* clean (010) face of orthorhombic NiSi (Pnma, shortest axis b), N atom (bonded to 2 H and C, and to Si of the surface) of intact adsorbed MeNH2, coverage 0.89 × 10¹⁴ cm⁻²: r2SCAN on r2SCAN+rVV10 geometries (remark: the thin slab distorts; the surface is metastable, as it has a lower form) Bader charge of N (ground state) -1.44 e, Bader charge of N (with the core hole, counting its charge) -1.47 e, adsorbate's gain of Bader electrons with the core hole (which overstates the charge transfer) 0.43
* germanium (Ge), H interstitial next to a Ge vacancy (H_i–V_Ge), at the measured lattice, charge 0, spin 1/2, about Cs symmetry, nucleus: Ge with 4 Ge at 2.45 to 2.48 Å, 2.48 Å from the atom with the most spin, mean of 2 alike: r2SCAN on HSE06 geometries (remark: probably depends on the cell's size; sensitive to the k-mesh; rough, as it's sensitive to the k-mesh; the isotropic part lacks core polarization) isotropic ⁷³Ge hyperfine coupling a -7.60 MHz, axial ⁷³Ge hyperfine coupling b (A∥ = a + 2b) -2.27 MHz
* the reaction Si3H8* → SiH3SiHSiH3* + H* on Si-terminated tetragonal MoSi2(112) precovered with 2.4 (CH3)3CN per nm², 1.65 nm² cell: harmonic transition-state theory on r2SCAN+rVV10//rev-vdW-DF2 (remark: the same calculation in rev-vdW-DF2 missed its lab check on clean surfaces' barriers; the layer rearranges into a higher form than its reference, and a lower one may exist; the barrier may be too low, as DFT didn't follow the whole path) log10 of the backward rate constant in s⁻¹ (300 °C, per site at unit coverages) -3.3
* zircon-type ZrSiO4, O vacancy next to substitutional N on the O site (VO–NO), charge 0, spin 1/2, about Cs symmetry, nucleus: Zr with 6 O at 2.07 to 2.27 Å and 1 N at 2.12 Å, 3.06 Å from the atom with the most spin: PBEsol on HSE06 geometries (remark: this charge is never the stable one) quadrupole coupling eQVzz/h of ⁹¹Zr -41.5 MHz, net spin on the atom (in its Voronoi cell) 0.055 electrons
* elementary step HI* + O* → OH* + I* on Ni2Al3(10-11) with Al termination: r2SCAN+rVV10//rev-vdW-DF2 (remark: the same calculation in rev-vdW-DF2 missed its lab check) activation barrier from the separately adsorbed reactants 0.11 eV
* gas-phase dissociation B(NH2)(NHtBu)2⁺ → B(NHtBu)2⁺ + NH2: ωB97M-V//ωB97X-D3(BJ) (remark: not checked against measurements) dissociation energy at 0 K 2.20 eV
* orthorhombic antimony selenide (space group Pnma, orthorhombic), substitutional Zr on the Sb site (ZrSb), Wyckoff 4c, CN = 5 (Se), d_avg = 2.84 Å: DD-RSH-CAM (remark: this method missed its lab check) highest stable charge 1 e, lowest stable charge -1 e
* amorphous InGaO_x (In/Ga = 1/5), O atom (neighbours Ga at 1.85 Å (which has 4 O), Ga at 1.91 Å (5 O), In at 2.10 Å (5 O); 3.71 Å from the defect) at an O vacancy holding one H (charge -1; as H on metal; the missing O was bonded to 1 In and 2 Ga; nearest metals Ga at 1.7 Å, In at 1.8 Å, Ga at 2.2 Å, Ga at 3.2 Å and Ga at 3.3 Å): r2SCAN ΔSCF (remark: not checked against measurements; a learned potential made the glass; metals trap two of the electrons, and in HSE06 such forms are almost never as stable as charge +1; without the cell's charged background, about 0.2 eV higher per unit of positive charge) core-level O 1s binding-energy shift (relative to its element's mean in the defect-free film) -0.20 eV